DFT results

HSE06 gives the neutral indium vacancy (V_{In}) in intermetallic MnAu5In [P4/mmm] (28 atoms/cell) a density of states within about 0.4 eV of the Fermi level of 0.293 states/eV per atom, a net spin moment of the cell of 19.08 μB and a largest spin moment on one atom of 4.610 μB. HSE06+D3(BJ) predicts that CuAlSe2 (copper aluminum selenide) [C2] has a calculated band gap of 2.03 eV. When CuAlSe2 (chalcopyrite, I-42d) is measured, the band gap is 2.65 eV (110 K). PBEsol gives selenium incorporated on the bismuth sublattice (Se_{Bi}) (8-fold site) in intermetallic Ba2ZnBi2 [Cmc21] (1/12 substitution) (remark: doubtful) a substitution energy of -1.53 eV. r²SCAN gives MgRh2NiN (magnesium rhodium nickel nitride) [P4/mmm] a density of states within about 0.4 eV of the Fermi level of 0.693 states/eV per atom.